Simulation summary

compound & symmetry & system & functional & result \\
\hline
Y$_{3}$FeCd$_{3}$Sb$_{2}$ & #189 & - & PBE & largest atomic moment 2.41 μB; magnetisation 0.00 T; size of the spin polarisation at Fermi level 0.0 %; lead of parallel spins over the best other order -168 meV per magnetic atom \\
bismuth orthoborate & #33 & - & r2SCAN & density 7.15 g/cm³; energy above competing phases 40 meV/atom; cohesive energy 5.34 eV/atom \\
NiPd2Be2 & I4/mmm & - & r2SCAN & density 8.80 g/cm³; cohesive energy 4.55 eV/atom; states at Fermi level 0.32 per eV per atom \\
Ac$_{2}$SbI$_{3}$ & #7 & - & r2SCAN+D4 & magnetic moment 0.00 μB/atom \\
FeSO$_{5}$ & #2 & - & r2SCAN+U & formation energy -1.38 eV/atom \\
NaMg$_{2}$CoH$_{4}$ & #121 & - & PBE & formation energy -0.08 eV/atom \\
PbReO3 & Pm-3m & - & r2SCAN linear response & magnon bandwidth by linear response 295 meV; Curie-Weiss temperature by linear response -1128 K; magnon speed by linear response 101.7 km/s \\
TlSrI3 & Pnma & gap: HSE06 & the Bethe-Salpeter equation (on r2SCAN's bands, from HSE06's gap) & photon energy of the first bright exciton (counted from HSE06's gap) 3.79 eV \\